Computed values

We ran DFT (PBEsol) on ThSbTe (P4/nmm) (+1% biaxial strain in the (001) plane) and found that its density of states within about 0.2 eV of the Fermi level is 0.474 states/eV per atom, its energy relative to the unstrained cell is 2.657 meV/atom and its mean in-plane stress, positive in tension is 1.408 GPa.
When GaAl₂AsSb₂ (Cm, No. 8) is calculated with DFT (PBEsol) (remark: doubtful), the static dielectric constant is 14.5.
When a sheet of PtSe2 (+1% uniaxial strain in its plane, at right angles to a shortest lattice vector) is calculated with DFT (r2SCAN), the ionization potential is 5.94 eV.
We ran PET-MAD-S 1.6 (machine-learned potential) on Li2CuGaAs2 (R3m) (at 10 GPa) and found that its volume is 14.8 Å³/atom.